Simulation summary

Task: estimate the r2SCAN + Boltzmann transport with a constant mean free path result for D022 Al3Nb (I4/mmm) (r2SCAN structure) (remark: this method missed its lab check; the mean Hall coefficient's sign depends on the scattering that is assumed).
Answer: ordinary weak-field Hall coefficient at 295 K (negative if electron-like) (field along a) -4.44 ×10⁻¹⁰ m³/C, ordinary weak-field Hall coefficient at 295 K (negative if electron-like) (field along c) 82.8 ×10⁻¹⁰ m³/C and ordinary weak-field Hall coefficient at 295 K (negative if electron-like) (averaged over directions) 24.6 ×10⁻¹⁰ m³/C